crystal	system	functional	remark	result
reaction Ni(iPr-dad)2* → Ni(CH3CH(CH3)NCHCHNC(CH3)CH3)(iPr-dad)* + H* on Ni/Si-terminated NiSi(111) precovered with 3.9 I per nm²	1.54 nm² cell, iPr-dad: 1,4-diisopropyl-1,4-diazabutadiene	harmonic transition-state theory on RPBE//rev-vdW-DF2	any barrier to entering the layer is left out; may be too fast, as any rise to the separated fragments isn't counted	decadic logarithm of the reactive sticking coefficient at 300 °C in the absence of blocking by the layer -28.1
HCOOH(ads) → HCOO(ads) + H(ads) on Mo(110) at a N(CH₃)₂ precoverage of 2.7 nm⁻²	simulation cell of 1.12 nm² in the surface plane	harmonic transition-state theory on rev-vdW-DF2	this method missed its lab check on clean surfaces' barriers; any barrier to entering the layer is left out	decadic logarithm of the reactive sticking coefficient at 300 °C in the absence of blocking by the layer 0.0
the reaction Rh(cod)(Cp)* → Rh(cyclo[CCHCHCHCH])(cod)* + H* on Rh(211) precovered with 1.1 (Cp) per nm²	1.78 nm² cell, cod: 1,5-cyclooctadiene	harmonic transition-state theory on optB88-vdW//rev-vdW-DF2	the same calculation in rev-vdW-DF2 missed its lab check on clean surfaces' barriers; may be too fast, as any rise to the separated fragments isn't counted	decadic logarithm of the reactive sticking coefficient at 300 °C in the absence of blocking by the layer 0.0
the reaction RuOF4* → RuF4* + O* on Ru(0001) precovered with 15.7 Zn per nm²	1.02 nm² cell	harmonic transition-state theory on r²SCAN+rVV10//rev-vdW-DF2	the same calculation in rev-vdW-DF2 missed its lab check on clean surfaces' barriers; the barrier may be far too high, as the path may not begin at the reactant's lowest pose; may be too fast, as any rise to the separated fragments isn't counted	log10 of the reaction probability per incident gas molecule at 300 °C 0.0
reaction Ir(C2H4)2(Cp)* → Ir(cyclo[CCHCHCHCH])(C2H4)2* + H* on Ir(111) precovered with 1.2 (Cp) per nm²	simulation cell of 1.61 nm² in the surface plane	harmonic transition-state theory on RPBE//rev-vdW-DF2	any barrier to entering the layer is left out; may be too fast, as any rise to the separated fragments isn't counted	decadic logarithm of the reactive sticking coefficient at 300 °C in the absence of blocking by the layer -13.3
elementary step Si₃H₈* → SiH₃SiH₂* + SiH₃* on the Si-terminated C54-TiSi₂(111) slab bearing 15.4 F per nm²	simulation cell of 1.36 nm² in the surface plane	harmonic transition-state theory on r²SCAN+rVV10//rev-vdW-DF2	the same calculation in rev-vdW-DF2 missed its lab check on clean surfaces' barriers; the layer has a lower arrangement that the search missed; the surface itself rearranges; counts from the reactant's rearranged layer; the top may be too high, as its layer is in a higher form than the reactant's; may include a further rebuilding of the surface; only an estimate, as no saddle converged	decadic logarithm of the reactive sticking coefficient at 300 °C in the absence of blocking by the layer -27.7
CuI* decomposition into Cu* + I* on aluminum-terminated θ-CuAl₂(001) with 21.9 Cu per nm² already adsorbed	simulation cell of 1.46 nm² in the surface plane	harmonic transition-state theory on rev-vdW-DF2	this method missed its lab check on clean surfaces' barriers; the layer has a lower arrangement that the search missed; the barrier may be far too high, as the path may not begin at the reactant's lowest pose; the surface itself rearranges; counts from the reactant's rearranged layer; the top may be too high, as its layer is in a higher form than the reactant's; the layer is metastable	log10 of the reaction probability per incident gas molecule at 300 °C 0.0
reaction SiO* → O* + Si* on Si-terminated Mo3Si(110) precovered with 11.8 O per nm²	simulation cell of 1.35 nm² in the surface plane	harmonic transition-state theory on optB88-vdW//rev-vdW-DF2	the same calculation in rev-vdW-DF2 missed its lab check on clean surfaces' barriers; the layer has a lower arrangement that the search missed; the barrier may be too high, as the path starts above the reactants' lowest state; the saddle has no imaginary mode on a rigid slab; the surface itself rearranges; the layer rearranges into a higher form than its reference, and a lower one may exist; any barrier to entering the layer is left out	decadic logarithm of the reactive sticking coefficient at 300 °C in the absence of blocking by the layer 0.0